{"formula": "sodium chromium chloride (Na2CrCl4)", "sg": "P21/c", "xc": "r²SCAN+U", "magnetic moment per atom [μB/atom]": 0.0}
{"formula": "C4H4CuO6", "sg": "P21212", "xc": "r²SCAN+rVV10", "magnetic moment per atom [μB/atom]": 0.1}
{"formula": "rubidium uranium plutonium sulfide (Rb2UPuS4)", "sg": "P2/m", "xc": "r²SCAN+rVV10", "magnetic moment per atom [μB/atom]": 1.0}
{"formula": "intermetallic Sc3CuSn3", "sg": "C2/m", "xc": "r2SCAN", "magnetic moment per atom [μB/atom]": 0.0}